DFT results

1. porous organosilicate glass (SiCOH) with two methyl groups to three Si (modelled as Si27C18O45H54), one HF molecule, at one cell's bottleneck, centred 2.25 Å from the nearest atom of the undisturbed glass, closest contact F to H 2.40 Å, at the transition state: r2SCAN+rVV10 (remark: the glass is a bond-switching model; the top is approximate, as no saddle converged) total Bader charge of the molecule -0.01 e, intramolecular bond distance 0.934 angstrom, max. atomic displ. (host atoms) 0.62 angstrom, glass strain energy 0.04 eV
2. hydrogenated amorphous carbon (a-C:H, 36 at.% H, C₉₆H₅₄ cell), one NH3 molecule, transition structure at the limiting constriction of one cell, ring size 26 (all C), centered 1.48 Å from the closest atom of the pristine network, guest–host d_min = 1.78 Å for N···H: r2SCAN+rVV10 (remark: the glass is a bond-switching model; for the intact gas, which may also react with the glass) total Bader charge of the molecule 0.01 e, longest molecular bond length 1.013 angstrom, max. atomic displ. (host atoms) 0.84 angstrom, glass strain energy 0.66 eV
3. hydrogenated amorphous silicon carbonitride (SiCN:H) with 21% H (modelled as Si46N32C26H28), one H2 molecule, at one cell's lowest site, centred 2.15 Å from the nearest atom of the undisturbed glass, closest contact H to H 2.15 Å, at rest: r2SCAN+rVV10 (remark: the glass is a bond-switching model; for the intact gas, which may also react with the glass) total Bader charge of the molecule -0.01 e, intramolecular bond distance 0.749 angstrom, max. atomic displ. (host atoms) 0.06 angstrom, glass strain energy 0.00 eV
4. amorphous TiO2, one H2O molecule, at one cell's lowest site, centred 2.32 Å from the nearest atom of the undisturbed glass, closest contact H to O 1.95 Å, at rest: r2SCAN+rVV10 (remark: a learned potential made the glass; for the intact gas, which may also react with the glass) total Bader charge of the molecule 0.05 e, longest molecular bond length 0.982 angstrom, max. atomic displ. (host atoms) 0.25 angstrom, glass strain energy 0.63 eV
5. densified amorphous SiO2, one HF molecule, at one cell's bottleneck, in a ring of 10 Si and 10 O atoms, centred 1.78 Å from the nearest atom of the undisturbed glass, closest contact H to O 1.57 Å, at the transition state: r2SCAN+rVV10 (remark: the glass is a bond-switching model) total Bader charge of the molecule -0.05 e, intramolecular bond distance 0.961 angstrom, max. atomic displ. (host atoms) 0.60 angstrom, glass strain energy 0.61 eV
6. organosilicate glass (SiCOH) with CH3/Si = 1/3 (Si₃₀C₁₀O₅₅H₃₀ model), one NH3 molecule, at one cell's bottleneck, in a ring of 13 Si and 13 O atoms, centred 1.11 Å from the nearest atom of the undisturbed glass, closest contact H to H 2.08 Å, at the transition state: r2SCAN+rVV10 (remark: the glass is a bond-switching model; a lower path may be missing; the top is approximate, as no saddle converged) total Bader charge of the molecule 0.01 e, longest molecular bond length 1.018 angstrom, max. atomic displ. (host atoms) 1.82 angstrom, glass strain energy 0.53 eV
7. hydrogenated amorphous silicon, with 10% H (modelled as H12Si108), one N2 molecule, at one cell's bottleneck, in a ring of 11 Si atoms, centred 1.28 Å from the nearest atom of the undisturbed glass, closest contact N to H 2.22 Å, at the transition state: r2SCAN+rVV10 (remark: a learned potential made the glass; for the intact gas, which may also react with the glass; the gas is partly an ion, which semilocal DFT favours) total Bader charge of the molecule -0.30 e, intramolecular bond distance 1.131 angstrom, max. atomic displ. (host atoms) 0.97 angstrom, glass strain energy 0.97 eV
8. methylated silica glass (SiCOH) with equal numbers of methyl groups and Si atoms (simulation cell Si₂₂C₂₂O₃₃H₆₆), one HCl molecule, saddle point at a single cell's diffusion bottleneck, whose center is 1.44 Å from the closest atom of the guest-free glass, closest contact d(H–O) = 1.96 Å: r2SCAN+rVV10 (remark: the glass is a bond-switching model; a lower path may be missing; the top is approximate, as no saddle converged) total Bader charge of the molecule -0.01 e, intramolecular bond distance 1.301 angstrom, max. atomic displ. (host atoms) 1.32 angstrom, glass strain energy 0.37 eV
9. CH₂-bridged OSG (SiCOH) with CH₂ at 25% of the bridging sites (modeled as Si₃₂C₁₆O₄₈H₃₂), one CH4 molecule, at the transition state in the bottleneck of one cell, centered 1.63 Å from the nearest atom of the unperturbed glass, shortest contact H···H 1.97 Å: r2SCAN+rVV10 (remark: the glass is a bond-switching model; one of the path's saddles is unconfirmed, so the barrier may be too low) total Bader charge of the molecule 0.00 e, longest molecular bond length 1.091 angstrom, max. atomic displ. (host atoms) 0.94 angstrom, glass strain energy 0.28 eV
10. fluorosilicate glass (SiOF) with 7 atomic percent fluorine (model composition Si₃₆F₈O₆₈), one NH3 molecule, most favorable site in one cell, center to nearest glass atom 2.32 Å before insertion, shortest contact after insertion 2.00 Å for H–F, no thermal motion: r2SCAN+rVV10 (remark: the glass is a bond-switching model) total Bader charge of the molecule 0.07 e, longest molecular bond length 1.023 angstrom, max. atomic displ. (host atoms) 0.54 angstrom, glass strain energy 1.34 eV
11. glassy phosphosilicate network of composition Si₃₂P₄O₇₄ with 0.125 P atoms per Si, one NO molecule, transition state at the bottleneck of one cell, in a ring of 9 Si, 1 P and 10 O atoms, centered 2.04 Å from the nearest atom of the unperturbed glass, shortest contact N–O 2.55 Å: r2SCAN+rVV10 (remark: the glass is a bond-switching model; the search can miss sites where the gas takes an electron or reacts) total Bader charge of the molecule -0.05 e, spin moment on the molecule normalized to the free-molecule value 0.97, intramolecular bond distance 1.169 angstrom, max. atomic displ. (host atoms) 0.57 angstrom, glass strain energy 0.35 eV
12. amorphous SiOCN containing 11 atomic percent hydrogen (modeled as Si₄₀O₄₀N₁₈C₁₀H₁₄), one H2 molecule, transition state at the bottleneck of one simulation cell, in a ring of 8 Si, 2 C, 1 N and 5 O atoms, centered 2.1 Å from the nearest atom of the unperturbed glass, shortest contact H–O 2.16 Å: r2SCAN+rVV10 (remark: the glass is a bond-switching model) total Bader charge of the molecule -0.01 e, intramolecular bond distance 0.743 angstrom, max. atomic displ. (host atoms) 0.90 angstrom, glass strain energy 0.17 eV
13. amorphous Si-O-C network in which 9% of the atoms are C and none are H (model stoichiometry Si₄₂C₁₀O₆₄), one NH3 molecule, at the transition state in the bottleneck of one simulation cell, within a ring of 9 Si and 9 O, centered 2.39 Å from the nearest atom of the unperturbed glass, shortest contact H···O 2.17 Å: r2SCAN+rVV10 (remark: the glass is a bond-switching model; for the intact gas, which may also react with the glass) total Bader charge of the molecule 0.06 e, longest molecular bond length 1.021 angstrom, max. atomic displ. (host atoms) 0.40 angstrom, glass strain energy 0.60 eV
14. hydrogenated amorphous SiC with 42 atomic percent hydrogen (simulated as Si₄₀C₄₄H₆₀), one H2 molecule, energetically preferred site in one glass model, centered 2.37 Å from the nearest atom of the unperturbed network, closest approach H–H at 2.11 Å, guest at rest: r2SCAN+rVV10 (remark: the glass is a bond-switching model) total Bader charge of the molecule -0.01 e, intramolecular bond distance 0.748 angstrom, max. atomic displ. (host atoms) 0.06 angstrom, glass strain energy 0.00 eV
15. amorphous Si₂₈B₆P₄O₇₅ (BPSG, 3 B : 2 P : 14 Si), one H2O molecule, most favorable site in one cell, center to nearest glass atom 2.32 Å before insertion, shortest contact after insertion 1.54 Å for H–O, no thermal motion: r2SCAN+rVV10 (remark: the glass is a bond-switching model) total Bader charge of the molecule -0.01 e, longest molecular bond length 1.004 angstrom, max. atomic displ. (host atoms) 0.50 angstrom, glass strain energy 1.47 eV
16. amorphous-phase AlN, one H2O molecule, most favorable site in one cell, center to nearest glass atom 2.48 Å before insertion, shortest contact after insertion 1.62 Å for H–N, no thermal motion: r2SCAN+rVV10 (remark: a learned potential made the glass; bonds of the glass change; for the intact gas, which may also react with the glass) total Bader charge of the molecule -0.19 e, longest molecular bond length 1.028 angstrom, max. atomic displ. (host atoms) 0.69 angstrom, glass strain energy 1.02 eV, residual strain energy after gas removal 0.14 eV
17. amorphous-phase Al₂SiO₅, one H2O molecule, transition state at the bottleneck of one cell, in a ring of 3 Al, 4 Si and 7 O atoms, centered 1.45 Å from the nearest atom of the unperturbed glass, shortest contact H–O 1.71 Å: r2SCAN+rVV10 (remark: a learned potential made the glass; for the intact gas, which may also react with the glass) total Bader charge of the molecule -0.03 e, longest molecular bond length 0.986 angstrom, max. atomic displ. (host atoms) 0.94 angstrom, glass strain energy 1.67 eV
18. OH-containing amorphous SiO₂ (OH/Si molar ratio 1/6, cell composition Si₃₆O₇₅H₆), one HF molecule, at the transition state in the bottleneck of one simulation cell, within a ring of 9 Si and 9 O, centered 2.17 Å from the nearest atom of the unperturbed glass, shortest contact H···O 1.73 Å: r2SCAN+rVV10 (remark: the glass is a bond-switching model) total Bader charge of the molecule -0.03 e, intramolecular bond distance 0.945 angstrom, max. atomic displ. (host atoms) 0.57 angstrom, glass strain energy 0.21 eV
19. a-SiN:H with 20 at.% H (Si₄₄N₆₂H₂₆ model), one H2O molecule, most favorable site in one cell, center to nearest glass atom 2.12 Å before insertion, shortest contact after insertion 1.88 Å for H–N, no thermal motion: r2SCAN+rVV10 (remark: the glass is a bond-switching model; for the intact gas, which may also react with the glass) total Bader charge of the molecule -0.03 e, longest molecular bond length 0.986 angstrom, max. atomic displ. (host atoms) 0.28 angstrom, glass strain energy 0.16 eV
20. amorphous-phase Si₄O₅N₂, one CO molecule, most favorable site in one cell, center to nearest glass atom 2.68 Å before insertion, shortest contact after insertion 2.64 Å for C–O, no thermal motion: r2SCAN+rVV10 (remark: a learned potential made the glass; for the intact gas, which may also react with the glass) total Bader charge of the molecule -0.01 e, intramolecular bond distance 1.136 angstrom, max. atomic displ. (host atoms) 0.10 angstrom, glass strain energy 0.04 eV
21. amorphous MgSiO3, one H2 molecule, at one cell's lowest site, centred 2.36 Å from the nearest atom of the undisturbed glass, closest contact H to O 2.32 Å, at rest: r2SCAN+rVV10 (remark: a learned potential made the glass) total Bader charge of the molecule -0.02 e, intramolecular bond distance 0.750 angstrom, max. atomic displ. (host atoms) 0.08 angstrom, glass strain energy 0.03 eV
22. amorphous BN with sp² bonding, one H2 molecule, most favorable site in one cell, center to nearest glass atom 2.85 Å before insertion, shortest contact after insertion 2.69 Å for H–B, no thermal motion: r2SCAN+rVV10 (remark: the glass is a bond-switching model; for the intact gas, which may also react with the glass) total Bader charge of the molecule -0.01 e, intramolecular bond distance 0.749 angstrom, max. atomic displ. (host atoms) 0.03 angstrom, glass strain energy 0.00 eV
23. amorphous-phase HfAl₂O₅, one H2O molecule, most favorable site in one cell, center to nearest glass atom 2.1 Å before insertion, shortest contact after insertion 1.38 Å for H–O, no thermal motion: r2SCAN+rVV10 (remark: a learned potential made the glass; bonds of the glass change; for the intact gas, which may also react with the glass) total Bader charge of the molecule -0.05 e, longest molecular bond length 1.053 angstrom, max. atomic displ. (host atoms) 0.42 angstrom, glass strain energy 0.73 eV
24. amorphous SiCN:H dielectric whose H atomic fraction is 39% (represented by Si₃₆N₂₂C₂₈H₅₄), one triplet O2 molecule, saddle point at a single cell's diffusion bottleneck, whose center is 2.02 Å from the closest atom of the guest-free glass, closest contact d(O–H) = 2.09 Å: r2SCAN+rVV10 (remark: the glass is a bond-switching model; the search can miss sites where the gas takes an electron or reacts) total Bader charge of the molecule -0.07 e, spin moment on the molecule normalized to the free-molecule value 0.97, intramolecular bond distance 1.227 angstrom, max. atomic displ. (host atoms) 0.59 angstrom, glass strain energy 0.13 eV
25. amorphous-phase Si₃N₄, one H2 molecule, at the transition state in the bottleneck of one simulation cell, within a ring of 5 Si and 5 N, centered 1.87 Å from the nearest atom of the unperturbed glass, shortest contact H···N 1.94 Å: r2SCAN+rVV10 (remark: a learned potential made the glass; for the intact gas, which may also react with the glass) total Bader charge of the molecule -0.06 e, intramolecular bond distance 0.740 angstrom, max. atomic displ. (host atoms) 0.27 angstrom, glass strain energy 0.45 eV
26. amorphous SiBCN with 8% H (modelled as Si28B24N54C8H10), one CH4 molecule, at one cell's lowest site, centred 2.61 Å from the nearest atom of the undisturbed glass, closest contact H to H 2.04 Å, at rest: r2SCAN+rVV10 (remark: the glass is a bond-switching model; bonds of the glass change; for the intact gas, which may also react with the glass; counted from a lower form of the glass) total Bader charge of the molecule -0.02 e, longest molecular bond length 1.091 angstrom, max. atomic displ. (host atoms) 1.24 angstrom, glass strain energy 0.03 eV
27. amorphous La2O3, one H2O molecule, at one cell's lowest site, centred 2.64 Å from the nearest atom of the undisturbed glass, closest contact H to O 1.54 Å, at rest: r2SCAN+rVV10 (remark: a learned potential made the glass; for the intact gas, which may also react with the glass; a structure isn't fully relaxed) total Bader charge of the molecule -0.09 e, longest molecular bond length 1.037 angstrom, max. atomic displ. (host atoms) 0.29 angstrom, glass strain energy 0.30 eV